Relaxed structures from a DFT study of interstitial O near the interface of SiO2 on 4H-SiC(11-20)

They can include metastable forms and reference structures, such as a clean host or a free molecule. Learned potentials proposed many of the starting structures, and made any amorphous part.

A periodic cell (C80H4O58Si106), relaxed in r2SCAN:
248
Lattice="10.6618 0 0 0 10.0772 0 0.455 0.5969 26.1351" pbc="T T T"
C 8.103 2.12 0.51
Si 2.805 0.167 0.608
C 2.824 2.089 0.576
C 6.419 9.527 0.604
Si 8.12 0.218 0.701
Si 4.572 5.199 0.709
C 4.551 7.088 0.656
C 10.05 7.23 0.732
Si 6.343 7.632 0.654
C 1.086 9.524 0.735
Si 1.021 2.645 0.755
Si 6.33 2.732 0.757
C 0.934 4.543 0.766
C 6.336 4.604 0.804
Si 9.92 5.361 0.773
Si 1.174 7.681 0.883
Si 9.02 2.733 2.124
Si 0.127 0.179 2.199
Si 5.45 0.159 2.151
C 5.461 2.047 2.247
C 0.12 2.064 2.246
Si 3.697 2.681 2.175
C 3.684 4.566 2.229
C 7.268 7.114 2.213
Si 3.717 7.728 2.246
Si 9.045 7.777 2.224
C 3.675 9.63 2.184
C 9.016 9.663 2.216
C 9.026 4.625 2.256
Si 1.913 5.182 2.272
Si 7.248 5.231 2.297
C 1.98 7.052 2.372
Si 2.803 0.182 3.738
Si 8.13 0.19 3.748
C 2.795 2.076 3.734
C 8.13 2.081 3.704
C 1.026 9.624 3.742
C 6.362 9.62 3.712
Si 1.013 2.707 3.771
Si 6.352 2.687 3.771
C 1.018 4.577 3.797
C 6.346 4.579 3.801
Si 4.579 5.217 3.769
Si 9.905 5.214 3.797
C 4.605 7.115 3.774
C 9.912 7.116 3.776
Si 1.024 7.731 3.828
Si 6.377 7.739 3.759
Si 0.111 0.265 5.234
Si 5.476 0.17 5.273
C 0.119 2.129 5.293
C 5.472 2.065 5.307
Si 3.702 2.711 5.28
Si 9 2.698 5.273
C 3.699 4.589 5.304
C 8.995 4.561 5.305
Si 1.923 5.176 5.316
Si 7.232 5.212 5.328
C 1.919 7.081 5.347
C 7.249 7.11 5.303
Si 3.697 7.734 5.321
Si 9.03 7.716 5.317
C 3.698 9.627 5.281
C 9.028 9.621 5.3
Si 8.136 0.178 6.841
Si 2.866 0.276 6.814
C 2.832 2.14 6.828
C 8.133 2.071 6.836
C 9.842 6.97 6.843
C 4.585 7.099 6.843
Si 6.361 7.73 6.843
C 6.355 9.617 6.824
C 1.046 10.063 6.792
Si 1.012 2.694 6.878
Si 6.354 2.684 6.855
C 1.019 4.581 6.879
C 6.352 4.577 6.866
Si 9.85 5.128 6.861
Si 4.58 5.204 6.858
Si 1.003 7.282 6.928
O 0.797 8.809 7.385
Si 10.785 0.271 8.41
C 5.471 2.049 8.397
Si 3.707 2.687 8.388
Si 8.993 2.699 8.412
C 3.722 4.55 8.405
C 8.993 4.565 8.414
Si 7.235 5.215 8.405
C 7.247 7.111 8.385
Si 3.684 7.703 8.377
Si 9.033 7.722 8.38
C 3.663 9.607 8.362
C 9.026 9.63 8.37
Si 5.461 10.232 8.377
C 10.762 2.148 8.46
Si 1.946 5.115 8.465
C 1.963 6.948 8.47
C 2.787 2.062 9.908
C 8.112 2.057 9.943
Si 6.343 2.682 9.95
C 6.359 4.574 9.946
Si 4.589 5.205 9.943
Si 9.916 5.203 9.932
C 4.592 7.1 9.908
C 9.925 7.101 9.92
Si 1.038 7.721 9.93
Si 6.365 7.727 9.921
C 1.015 9.636 9.931
C 6.344 9.613 9.921
Si 2.786 10.247 9.918
Si 8.123 10.242 9.918
Si 1.005 2.696 9.991
C 1.026 4.559 9.989
Si 3.666 2.679 11.446
C 7.281 7.102 11.449
Si 3.702 7.715 11.438
C 5.441 2.065 11.492
C 10.768 2.072 11.542
Si 9.001 2.687 11.478
C 3.695 4.563 11.476
C 9.034 4.577 11.468
Si 1.93 5.216 11.503
Si 7.258 5.205 11.476
C 1.927 7.11 11.476
Si 9.053 7.733 11.463
C 3.678 9.604 11.458
C 9.008 9.619 11.458
Si 5.442 10.25 11.462
Si 10.787 10.254 11.487
C 2.734 2.034 12.927
C 4.649 7.036 12.91
C 8.081 2.046 13.009
C 6.378 4.57 13.032
Si 4.597 5.159 13.019
Si 9.95 5.23 12.985
C 9.953 7.112 13.012
Si 1.073 7.744 13.026
Si 6.384 7.738 12.962
C 0.999 9.618 13.025
C 6.305 9.628 12.996
Si 2.765 10.231 12.998
Si 8.084 10.225 12.994
Si 1.016 2.723 13.085
Si 6.329 2.687 13.051
C 1.081 4.622 13.072
Si 3.856 7.679 14.41
Si 3.566 2.593 14.453
Si 8.971 2.73 14.456
C 9.035 4.61 14.493
Si 7.285 5.299 14.51
C 2.073 7.205 14.548
C 7.261 7.159 14.511
Si 9.02 7.701 14.538
C 3.721 9.52 14.49
C 8.987 9.557 14.477
Si 10.696 10.216 14.528
C 5.354 2.038 14.579
C 10.717 2.035 14.608
C 3.723 4.497 14.605
Si 1.99 5.326 14.621
Si 5.448 10.22 14.591
H 8.492 9.934 15.38
H 2.865 2.08 15.646
O 4.757 7.26 15.748
O 3.057 9.48 15.817
O 6.199 9.463 15.848
O 5.468 2.692 15.894
O 6.434 5.006 15.875
O 0.959 5.054 15.85
Si 10.012 5.312 15.932
O 9.699 6.923 15.865
O 0.557 9.464 15.882
O 8.439 2.34 15.977
O 0.328 2.427 16.018
Si 4.986 4.285 16.004
Si 6.294 7.816 15.983
Si 1.782 8.406 15.973
Si 9.669 2.803 16.96
O 9.591 4.423 17.236
O 4.352 4.619 17.439
O 6.94 7.478 17.438
O 1.659 7.601 17.358
O 9.658 2.057 18.357
Si 7.168 8.118 18.923
Si 4.554 4.275 18.996
Si 1.734 7.787 18.956
O 8.613 8.866 18.975
O 3.314 8.024 19.222
O 5.862 9.056 19.151
O 4 2.806 19.288
O 6.123 4.312 19.36
O 0.637 8.916 19.361
O 3.708 10.423 19.621
O 1.4 6.466 19.843
Si 9.306 2.101 19.93
O 3.753 5.314 19.913
Si 4.411 9.017 19.858
Si 9.838 9.2 20.006
Si 3.297 1.738 20.243
O 1.706 1.988 20.243
O 7.755 2.433 20.181
O 7.197 7.078 20.154
O 9.688 0.651 20.481
O 10.162 3.2 20.742
Si 6.871 3.689 20.656
Si 2.466 5.699 20.804
Si 0.989 2.972 21.307
O 7.742 4.857 21.335
O 1.746 4.394 21.408
O 9.726 8.381 21.386
O 4.602 8.642 21.417
Si 7.175 6.341 21.595
O 3.712 1.777 21.802
O 5.792 3.253 21.754
O 3.016 6.61 22.031
O 5.656 6.346 22.168
Si 4.412 7.361 22.387
Si 4.995 2.205 22.665
O 8.107 6.993 22.744
O 1.014 2.29 22.787
Si 8.989 8.344 22.816
O 5.904 0.923 22.974
O 7.997 9.577 23.122
Si 7.196 0.662 23.91
O 8.08 2.027 23.917
O 4.418 7.889 23.911
O 4.534 2.894 24.039
O 10.044 3.776 24.04
O 10.135 8.273 23.963
Si 0.86 3.133 24.156
O 2.225 4.024 24.333
O 7.593 4.564 24.426
Si 8.645 3.305 24.735
Si 3.639 3.672 25.116
Si 3.966 8.355 25.377
Si 10.307 8.982 25.396
O 6.479 10.473 25.37
O 4.319 5.102 25.522
Si 7.768 5.8 25.494
O 7.448 7.424 25.458
O 0.977 9.954 25.506
O 3.876 9.995 25.472
O 9.156 10.119 25.517
O 0.761 2.454 25.628
H 6.014 2.887 25.73
O 9.378 5.658 25.67
O 2.479 7.746 25.705
H 1.912 5.536 26.028

A periodic cell (C80H4O58Si106, charge +1, net moment 1 μB), relaxed in r2SCAN:
248
Lattice="10.6618 0 0 0 10.0772 0 0.455 0.5969 26.1351" pbc="T T T"
C 8.124 2.153 0.494
Si 2.829 0.193 0.591
C 2.845 2.114 0.569
C 4.577 7.113 0.633
Si 6.365 7.66 0.628
C 6.445 9.556 0.581
Si 8.145 0.254 0.663
Si 1.043 2.672 0.746
Si 6.351 2.76 0.742
Si 4.593 5.223 0.695
C 10.078 7.258 0.671
C 1.11 9.551 0.72
C 0.956 4.568 0.759
C 6.357 4.631 0.795
Si 9.944 5.39 0.752
Si 1.2 7.706 0.838
Si 5.471 0.187 2.128
Si 9.042 2.774 2.1
Si 9.072 7.813 2.139
Si 0.15 0.212 2.184
C 0.141 2.096 2.244
C 5.483 2.075 2.239
Si 3.718 2.704 2.163
C 3.706 4.588 2.224
C 7.3 7.145 2.188
Si 3.75 7.749 2.215
C 3.7 9.652 2.171
C 9.037 9.702 2.182
C 9.049 4.66 2.252
Si 1.934 5.201 2.262
Si 7.27 5.26 2.283
C 2.013 7.071 2.326
Si 2.832 0.202 3.722
Si 8.139 0.264 3.693
C 2.816 2.095 3.726
C 8.149 2.143 3.688
C 4.657 7.132 3.741
C 9.947 7.155 3.668
Si 6.411 7.767 3.727
C 1.055 9.646 3.733
C 6.385 9.652 3.697
Si 1.034 2.719 3.771
Si 6.366 2.722 3.762
C 1.034 4.604 3.804
C 6.37 4.611 3.805
Si 4.597 5.233 3.765
Si 9.931 5.254 3.788
Si 1.076 7.758 3.767
Si 9.012 7.861 5.1
C 9.023 9.715 5.226
Si 0.166 0.213 5.268
Si 5.495 0.191 5.262
C 0.149 2.094 5.308
C 5.487 2.084 5.303
Si 3.707 2.714 5.277
Si 9.027 2.693 5.274
C 3.698 4.601 5.31
C 9.034 4.607 5.345
Si 1.924 5.235 5.324
Si 7.255 5.233 5.335
C 2.014 7.131 5.277
C 7.293 7.137 5.303
Si 3.77 7.753 5.269
C 3.725 9.644 5.273
C 10.159 7.43 6.439
Si 2.854 0.217 6.822
C 8.14 2.049 6.837
C 2.824 2.099 6.827
C 4.604 7.111 6.837
Si 6.378 7.735 6.849
Si 1.228 7.841 6.789
C 6.366 9.617 6.827
C 1.086 9.695 6.821
Si 8.139 10.23 6.811
Si 1.034 2.675 6.86
Si 6.36 2.685 6.853
C 1.009 4.591 6.879
C 6.361 4.582 6.868
Si 4.582 5.215 6.855
Si 9.858 4.954 6.96
O 9.59 6.607 7.402
C 10.788 2.035 8.406
C 5.466 2.058 8.396
Si 8.994 2.6 8.429
Si 3.688 2.692 8.386
C 3.684 4.581 8.396
Si 1.905 5.21 8.415
Si 7.211 5.16 8.436
C 1.903 7.113 8.382
C 7.185 7.071 8.438
Si 3.704 7.726 8.382
C 9.034 9.533 8.355
C 3.694 9.615 8.375
Si 0.157 10.218 8.384
Si 5.471 10.24 8.383
C 8.973 4.456 8.482
Si 8.894 7.682 8.625
C 2.786 2.046 9.909
C 4.553 7.079 9.925
Si 1.019 7.715 9.947
C 1.009 9.6 9.938
C 6.333 9.589 9.933
Si 2.793 10.229 9.926
Si 8.111 10.194 9.95
C 8.105 1.996 9.955
Si 1.009 2.665 9.963
Si 6.331 2.653 9.964
C 6.336 4.543 9.969
C 1.02 4.561 9.955
Si 4.561 5.185 9.954
Si 9.899 5.151 9.984
C 9.904 7.061 10.014
Si 6.311 7.705 9.97
C 5.431 2.041 11.503
C 10.765 2.055 11.523
Si 8.989 2.649 11.498
Si 3.655 2.658 11.458
C 3.677 4.54 11.484
C 9.012 4.539 11.501
Si 1.912 5.187 11.507
Si 7.235 5.176 11.504
C 1.904 7.081 11.476
C 7.256 7.077 11.478
Si 3.676 7.693 11.46
Si 9.03 7.704 11.547
C 3.663 9.583 11.47
C 8.998 9.586 11.483
Si 5.428 10.229 11.483
Si 10.775 10.232 11.494
C 2.721 2.012 12.933
C 4.626 7.012 12.925
C 8.069 2.018 13.025
Si 4.577 5.134 13.037
Si 9.931 5.198 13.02
Si 1.054 7.718 13.043
Si 6.36 7.713 12.994
C 0.982 9.594 13.028
C 6.288 9.604 13.012
Si 2.749 10.21 13.013
Si 8.065 10.201 13.022
Si 1.005 2.699 13.087
Si 6.314 2.662 13.07
C 6.358 4.544 13.052
C 1.062 4.596 13.074
C 9.936 7.082 13.064
Si 3.837 7.656 14.429
Si 3.549 2.569 14.467
Si 8.957 2.703 14.479
C 9.016 4.583 14.52
Si 7.267 5.274 14.536
C 7.24 7.134 14.534
C 3.702 9.498 14.503
C 8.97 9.533 14.5
Si 10.68 10.193 14.539
C 5.337 2.015 14.594
C 10.705 2.012 14.609
C 3.704 4.473 14.615
Si 1.974 5.301 14.633
C 2.056 7.181 14.555
Si 8.999 7.677 14.586
Si 5.428 10.198 14.612
H 8.481 9.922 15.402
H 2.843 2.049 15.652
O 4.737 7.236 15.761
O 3.04 9.454 15.827
O 5.444 2.668 15.907
O 0.939 5.032 15.855
O 6.414 4.978 15.893
O 9.673 6.895 15.908
O 0.542 9.438 15.887
O 6.179 9.44 15.862
O 8.437 2.302 15.996
O 0.325 2.407 16.013
Si 4.963 4.262 16.024
Si 9.994 5.285 15.964
Si 6.272 7.792 16.008
Si 1.766 8.38 15.99
Si 9.673 2.768 16.976
O 9.585 4.387 17.259
O 4.322 4.611 17.447
O 1.641 7.57 17.366
O 6.929 7.456 17.451
O 9.686 2.019 18.368
Si 7.164 8.126 18.926
Si 4.545 4.281 19.008
Si 1.727 7.79 18.965
O 8.608 8.878 18.951
O 5.856 9.064 19.13
O 3.311 8.029 19.204
O 4.017 2.803 19.296
O 0.633 8.931 19.343
O 6.117 4.341 19.354
O 3.697 10.424 19.625
Si 4.408 9.02 19.844
Si 9.306 2.094 19.936
O 3.734 5.314 19.921
O 1.393 6.485 19.87
Si 9.832 9.204 19.988
O 7.755 2.451 20.148
Si 3.3 1.742 20.248
O 1.71 2.004 20.243
O 7.201 7.103 20.168
O 9.67 0.643 20.499
Si 6.878 3.707 20.639
O 10.159 3.193 20.751
Si 2.457 5.707 20.823
Si 0.989 2.977 21.312
O 7.756 4.867 21.323
O 1.731 4.405 21.426
O 9.716 8.36 21.352
O 4.612 8.635 21.398
Si 7.187 6.347 21.597
O 5.802 3.266 21.74
O 3.715 1.788 21.807
O 3.025 6.613 22.047
O 5.666 6.34 22.168
Si 4.428 7.363 22.376
Si 5.007 2.22 22.653
O 1.024 2.291 22.792
O 8.115 7 22.753
Si 8.997 8.353 22.789
O 5.917 0.937 22.958
O 8.012 9.591 23.103
Si 7.213 0.68 23.884
O 8.094 2.049 23.901
O 4.458 7.914 23.893
O 10.165 8.309 23.918
O 4.559 2.912 24.033
O 10.062 3.8 24.028
Si 0.875 3.149 24.149
O 2.241 4.039 24.33
O 7.604 4.586 24.413
Si 8.66 3.33 24.71
Si 3.66 3.693 25.101
Si 3.995 8.384 25.349
Si 10.338 9.019 25.346
O 7.477 7.449 25.444
O 6.499 10.496 25.35
O 4.337 5.123 25.516
Si 7.787 5.823 25.475
O 1.004 9.994 25.489
O 3.904 10.023 25.46
O 9.182 10.15 25.485
O 0.771 2.483 25.63
H 6.031 2.907 25.723
O 9.394 5.668 25.664
O 2.505 7.775 25.665
H 1.939 5.56 26.024

A periodic cell (C80H4O58Si106), relaxed in r2SCAN:
248
Lattice="10.6618 0 0 0 10.0772 0 0.455 0.5969 26.1351" pbc="T T T"
C 8.114 2.127 0.503
Si 2.815 0.168 0.609
C 2.833 2.09 0.576
C 4.563 7.09 0.648
Si 6.354 7.636 0.648
C 6.429 9.532 0.599
Si 8.131 0.224 0.69
Si 4.582 5.2 0.709
C 10.063 7.234 0.717
C 1.097 9.526 0.741
Si 1.03 2.647 0.759
Si 6.339 2.736 0.755
C 0.945 4.543 0.768
C 6.348 4.608 0.804
Si 9.932 5.366 0.771
Si 1.187 7.682 0.873
Si 5.457 0.162 2.147
Si 9.03 2.747 2.114
Si 0.137 0.184 2.209
C 5.469 2.051 2.244
Si 3.706 2.681 2.175
C 3.696 4.565 2.231
C 7.282 7.12 2.206
Si 3.732 7.725 2.239
Si 9.058 7.78 2.206
C 3.684 9.628 2.183
C 9.025 9.669 2.205
C 0.129 2.069 2.252
C 9.04 4.637 2.258
Si 1.923 5.177 2.277
Si 7.26 5.236 2.297
C 1.995 7.046 2.358
Si 2.815 0.178 3.739
Si 8.125 0.228 3.718
C 2.805 2.072 3.733
C 8.13 2.101 3.679
C 6.367 9.625 3.709
Si 1.024 2.695 3.784
Si 6.356 2.7 3.768
C 1.028 4.577 3.808
C 6.362 4.589 3.808
Si 4.589 5.212 3.776
Si 9.921 5.219 3.805
C 4.629 7.11 3.763
C 9.923 7.127 3.761
Si 1.049 7.728 3.812
Si 6.396 7.74 3.753
C 1.04 9.618 3.751
Si 9.015 7.854 5.233
Si 0.151 0.194 5.289
Si 5.48 0.174 5.277
C 0.143 2.067 5.311
C 5.479 2.07 5.306
Si 9.01 2.646 5.258
Si 3.703 2.698 5.284
C 9.023 4.52 5.303
C 3.696 4.586 5.312
Si 1.916 5.207 5.336
Si 7.264 5.213 5.338
C 1.943 7.109 5.338
C 7.284 7.116 5.304
Si 3.723 7.73 5.299
C 3.706 9.621 5.282
C 9.008 9.711 5.256
Si 2.838 0.195 6.832
Si 8.125 0.185 6.842
C 2.837 2.07 6.83
C 8.126 2.058 6.833
C 4.599 7.106 6.838
C 9.954 7.583 6.792
Si 6.379 7.727 6.848
Si 1.111 7.839 6.846
C 6.358 9.615 6.83
C 1.063 9.696 6.84
Si 1.055 2.637 6.862
Si 6.358 2.693 6.855
C 1.048 4.517 6.863
C 6.365 4.585 6.866
Si 9.887 4.796 6.907
Si 4.588 5.213 6.855
O 9.618 6.314 7.317
C 5.47 2.067 8.399
C 10.799 2.054 8.413
Si 8.983 2.576 8.447
Si 3.694 2.695 8.383
C 3.69 4.582 8.39
Si 1.907 5.207 8.399
Si 7.264 5.19 8.409
C 1.913 7.109 8.382
C 7.269 7.112 8.387
Si 3.702 7.725 8.375
Si 9.021 7.836 8.402
C 3.693 9.615 8.378
C 8.987 9.709 8.432
Si 5.47 10.246 8.385
Si 10.796 10.257 8.402
C 8.978 4.393 8.474
C 2.789 2.06 9.907
C 1.025 4.58 9.943
C 6.351 4.578 9.946
Si 4.579 5.206 9.934
Si 9.9 5.188 9.92
C 4.587 7.097 9.903
C 9.91 7.108 9.911
Si 1.022 7.724 9.929
Si 6.365 7.725 9.919
C 1.012 9.615 9.937
C 6.333 9.611 9.934
Si 2.791 10.241 9.921
C 8.088 2.036 9.99
Si 1.013 2.69 9.956
Si 6.336 2.69 9.96
Si 8.098 10.254 9.97
Si 3.661 2.68 11.447
Si 3.699 7.712 11.435
C 5.433 2.065 11.498
C 10.768 2.079 11.519
Si 8.995 2.692 11.49
C 3.689 4.562 11.469
C 9.03 4.58 11.475
Si 1.922 5.21 11.484
Si 7.252 5.207 11.477
C 1.923 7.103 11.462
C 7.275 7.103 11.451
Si 9.048 7.73 11.466
C 3.67 9.602 11.465
C 9.003 9.614 11.48
Si 5.433 10.249 11.47
Si 10.777 10.255 11.484
C 2.729 2.034 12.926
C 4.644 7.035 12.908
C 8.078 2.045 13.021
C 6.372 4.569 13.033
Si 4.591 5.158 13.014
Si 9.944 5.23 12.986
C 9.95 7.111 13.014
Si 1.068 7.742 13.018
Si 6.379 7.738 12.963
C 0.993 9.618 13.022
C 6.299 9.629 13.002
Si 2.758 10.231 13.001
Si 8.079 10.224 13.011
Si 1.012 2.724 13.074
Si 6.324 2.686 13.055
C 1.075 4.62 13.059
Si 3.852 7.678 14.408
Si 3.559 2.592 14.453
Si 8.968 2.731 14.465
C 9.031 4.61 14.497
Si 7.281 5.299 14.511
C 2.069 7.205 14.539
C 7.257 7.158 14.511
Si 9.017 7.7 14.541
C 3.715 9.52 14.492
C 8.983 9.555 14.49
Si 10.692 10.216 14.528
C 5.347 2.038 14.583
C 10.714 2.035 14.602
C 3.718 4.497 14.601
Si 1.986 5.324 14.609
Si 5.442 10.219 14.596
H 8.496 9.929 15.398
H 2.859 2.08 15.645
O 4.753 7.257 15.744
O 0.956 5.054 15.839
O 3.055 9.473 15.821
O 5.46 2.693 15.897
O 6.429 5.005 15.875
Si 10.011 5.313 15.933
O 9.697 6.924 15.868
O 0.558 9.464 15.881
O 6.192 9.462 15.852
O 8.445 2.34 15.989
O 0.335 2.429 16.011
Si 4.979 4.286 16.002
Si 6.29 7.814 15.983
Si 1.779 8.402 15.971
Si 9.682 2.804 16.962
O 9.601 4.425 17.24
O 4.346 4.623 17.438
O 6.937 7.476 17.437
O 1.654 7.593 17.354
O 9.682 2.059 18.36
Si 7.168 8.121 18.919
Si 4.554 4.279 18.994
Si 1.734 7.788 18.952
O 8.613 8.871 18.967
O 5.863 9.06 19.144
O 3.315 8.028 19.213
O 4.005 2.808 19.286
O 6.123 4.32 19.357
O 0.638 8.919 19.353
O 3.707 10.426 19.619
O 1.402 6.472 19.846
Si 9.314 2.104 19.929
O 3.752 5.316 19.913
Si 4.411 9.02 19.851
Si 9.839 9.203 19.998
Si 3.302 1.741 20.242
O 1.71 1.994 20.245
O 7.761 2.443 20.165
O 7.201 7.086 20.153
O 9.687 0.651 20.48
Si 6.877 3.695 20.648
O 10.166 3.199 20.751
Si 2.467 5.702 20.806
Si 0.994 2.975 21.312
O 7.748 4.862 21.328
O 1.747 4.399 21.412
O 9.728 8.38 21.376
O 4.605 8.642 21.409
Si 7.182 6.345 21.592
O 5.802 3.255 21.749
O 3.719 1.781 21.8
O 3.022 6.613 22.032
O 5.663 6.348 22.165
Si 4.42 7.364 22.383
Si 5.004 2.209 22.662
O 8.115 6.996 22.742
O 1.024 2.29 22.791
Si 8.996 8.348 22.808
O 5.911 0.926 22.97
O 8.003 9.58 23.115
Si 7.204 0.666 23.905
O 8.087 2.032 23.911
O 4.431 7.898 23.905
O 4.543 2.898 24.037
O 10.053 3.779 24.036
O 10.148 8.283 23.951
Si 0.869 3.135 24.159
O 2.234 4.026 24.334
O 7.602 4.569 24.423
Si 8.653 3.31 24.729
Si 3.649 3.673 25.116
Si 3.978 8.36 25.371
Si 10.318 8.989 25.387
O 6.487 10.478 25.364
O 4.329 5.103 25.523
Si 7.779 5.803 25.492
O 7.461 7.427 25.454
O 0.983 9.966 25.512
O 3.886 10 25.471
O 9.162 10.122 25.505
O 0.766 2.46 25.632
H 6.024 2.891 25.728
O 9.389 5.657 25.671
O 2.488 7.752 25.692
H 1.927 5.537 26.033

A periodic cell (C80H4O58Si106, charge -1, net moment 1 μB), relaxed in r2SCAN:
248
Lattice="10.6618 0 0 0 10.0772 0 0.455 0.5969 26.1351" pbc="T T T"
C 8.11 2.132 0.502
Si 2.81 0.173 0.602
C 2.831 2.102 0.575
C 6.434 9.537 0.594
Si 8.132 0.226 0.696
Si 4.581 5.21 0.717
C 4.563 7.097 0.652
C 10.059 7.248 0.724
Si 6.353 7.642 0.657
C 1.083 9.541 0.695
Si 1.029 2.672 0.763
Si 6.339 2.744 0.76
C 0.948 4.564 0.77
C 6.347 4.615 0.809
Si 9.933 5.38 0.781
Si 1.185 7.695 0.9
Si 5.453 0.164 2.139
Si 9.027 2.757 2.122
Si 0.137 0.214 2.156
C 0.121 2.092 2.239
C 5.471 2.055 2.244
Si 3.709 2.694 2.178
C 3.695 4.574 2.233
C 7.281 7.127 2.209
Si 9.057 7.793 2.227
C 3.694 9.633 2.162
C 9.019 9.685 2.211
C 9.037 4.639 2.258
Si 1.92 5.199 2.295
Si 7.262 5.244 2.306
Si 3.722 7.727 2.252
C 1.986 7.064 2.383
C 1.075 9.704 3.626
Si 2.817 0.198 3.704
Si 8.094 0.232 3.731
C 2.818 2.084 3.73
C 8.136 2.118 3.696
C 9.907 7.104 3.75
C 6.343 9.628 3.695
Si 1.023 2.687 3.786
Si 6.361 2.701 3.774
C 1.03 4.564 3.815
C 6.362 4.589 3.81
Si 4.592 5.211 3.781
Si 9.922 5.223 3.808
C 4.637 7.109 3.766
Si 6.402 7.743 3.766
Si 1.04 7.783 3.9
Si 0.092 0.148 5.219
Si 5.47 0.164 5.271
C 0.136 2.061 5.318
C 5.484 2.056 5.31
Si 3.711 2.683 5.284
Si 9.022 2.694 5.288
C 3.72 4.551 5.317
C 9.026 4.577 5.333
Si 1.948 5.174 5.34
Si 7.259 5.23 5.337
C 7.277 7.122 5.314
Si 3.727 7.704 5.308
Si 9.098 7.791 5.349
C 3.69 9.609 5.27
C 8.896 9.721 5.273
C 2.024 7.015 5.354
O 0.221 8.511 5.445
Si 2.845 0.176 6.825
Si 8.101 0.195 6.832
C 2.815 2.062 6.828
Si 1.012 7.699 6.831
Si 6.377 7.725 6.844
C 6.337 9.615 6.84
C 8.126 2.081 6.851
Si 1.022 2.67 6.859
Si 6.355 2.692 6.855
C 1.031 4.552 6.879
C 6.362 4.578 6.87
Si 4.59 5.204 6.854
Si 9.903 5.175 6.887
C 9.875 7.019 6.944
C 4.606 7.098 6.855
C 1.101 9.668 6.991
C 5.462 2.057 8.4
C 10.781 2.062 8.42
Si 3.686 2.681 8.376
Si 9.005 2.68 8.401
C 9.014 4.547 8.422
C 3.695 4.566 8.397
Si 1.917 5.2 8.407
Si 7.247 5.2 8.405
C 1.922 7.085 8.413
C 7.242 7.095 8.403
Si 3.69 7.709 8.377
Si 9.018 7.701 8.412
C 3.691 9.603 8.389
C 9 9.605 8.381
Si 5.461 10.238 8.382
Si 10.763 10.254 8.429
C 2.785 2.049 9.909
C 8.114 2.047 9.943
Si 6.342 2.677 9.945
C 6.357 4.565 9.949
Si 4.581 5.195 9.932
Si 9.913 5.196 9.935
C 4.585 7.088 9.916
Si 1.031 7.712 9.933
Si 6.357 7.716 9.924
C 6.34 9.606 9.932
Si 2.784 10.232 9.917
Si 8.116 10.231 9.925
Si 1.01 2.682 9.957
C 1.028 4.566 9.958
C 9.919 7.092 9.954
C 1.005 9.609 9.958
Si 3.663 2.669 11.441
Si 3.697 7.702 11.437
C 5.439 2.056 11.495
C 10.768 2.069 11.528
Si 8.997 2.679 11.474
C 3.692 4.551 11.474
C 9.03 4.567 11.476
Si 1.925 5.201 11.487
Si 7.253 5.197 11.475
C 1.923 7.094 11.479
C 7.275 7.094 11.46
Si 9.047 7.723 11.478
C 3.671 9.593 11.466
C 9.001 9.61 11.472
Si 5.436 10.241 11.464
Si 10.776 10.246 11.493
C 2.73 2.024 12.927
C 4.643 7.026 12.916
C 8.078 2.037 13.012
Si 6.324 2.678 13.049
C 6.372 4.561 13.036
Si 4.591 5.149 13.014
Si 9.944 5.22 12.986
C 9.948 7.103 13.029
Si 1.067 7.732 13.025
Si 6.378 7.728 12.965
C 0.993 9.609 13.033
C 6.298 9.62 13.003
Si 2.759 10.222 12.999
Si 8.077 10.216 13
Si 1.012 2.714 13.074
C 1.075 4.612 13.067
Si 3.56 2.584 14.45
Si 3.851 7.67 14.412
Si 8.966 2.721 14.457
C 9.03 4.601 14.499
Si 7.279 5.29 14.511
C 7.255 7.151 14.518
Si 9.014 7.693 14.547
C 3.715 9.511 14.494
C 8.98 9.549 14.487
Si 10.691 10.207 14.53
C 5.348 2.029 14.581
C 10.712 2.027 14.603
C 3.717 4.488 14.604
Si 1.984 5.316 14.614
C 2.068 7.196 14.55
Si 5.442 10.211 14.592
H 8.488 9.928 15.39
H 2.863 2.072 15.646
O 0.953 5.048 15.847
O 4.75 7.253 15.754
O 3.05 9.471 15.822
O 5.463 2.685 15.896
O 6.428 4.998 15.879
Si 10.007 5.304 15.933
O 9.689 6.914 15.88
O 0.551 9.457 15.888
O 6.191 9.457 15.854
O 8.441 2.33 15.982
O 0.33 2.42 16.015
Si 4.979 4.277 16
Si 6.287 7.808 15.984
Si 1.776 8.398 15.972
Si 9.674 2.795 16.959
O 9.594 4.415 17.241
O 4.344 4.614 17.436
O 6.934 7.474 17.441
O 1.651 7.594 17.36
O 9.669 2.051 18.358
Si 7.162 8.12 18.922
Si 4.55 4.284 18.995
Si 1.726 7.794 18.956
O 8.605 8.873 18.972
O 5.857 9.059 19.147
O 3.305 8.043 19.22
O 3.989 2.821 19.299
O 6.12 4.319 19.353
O 0.628 8.924 19.354
O 3.718 10.437 19.622
O 1.397 6.476 19.846
Si 9.309 2.107 19.929
O 3.753 5.334 19.902
Si 4.408 9.025 19.859
Si 9.831 9.204 20.006
O 7.757 2.448 20.168
O 7.192 7.082 20.152
Si 3.299 1.745 20.255
O 1.705 1.983 20.253
O 9.68 0.654 20.483
O 10.167 3.204 20.74
Si 6.869 3.698 20.651
Si 2.467 5.707 20.802
Si 0.992 2.974 21.314
O 7.74 4.866 21.329
O 1.753 4.396 21.393
O 9.723 8.381 21.379
O 4.599 8.645 21.415
Si 7.171 6.349 21.596
O 5.785 3.261 21.74
O 3.715 1.78 21.811
O 3.014 6.617 22.029
O 5.65 6.35 22.16
Si 4.41 7.369 22.395
Si 5.001 2.216 22.672
O 8.101 7.008 22.737
O 1.02 2.302 22.792
Si 8.989 8.354 22.816
O 5.919 0.939 22.965
O 8.004 9.595 23.104
Si 7.211 0.68 23.909
O 8.089 2.049 23.904
O 4.418 7.897 23.911
O 4.542 2.913 24.037
O 10.051 3.79 24.029
O 10.136 8.279 23.953
Si 0.868 3.152 24.163
O 2.238 4.037 24.323
O 7.605 4.582 24.424
Si 8.655 3.321 24.74
Si 3.647 3.686 25.125
Si 3.971 8.365 25.386
Si 10.323 8.994 25.389
O 6.491 10.482 25.357
O 4.332 5.114 25.522
Si 7.78 5.81 25.506
O 7.46 7.433 25.455
O 0.994 9.963 25.46
O 3.888 10.006 25.46
O 9.171 10.136 25.502
O 0.768 2.479 25.631
H 6.023 2.904 25.731
O 9.391 5.665 25.675
O 2.484 7.761 25.706
H 1.932 5.568 26.042
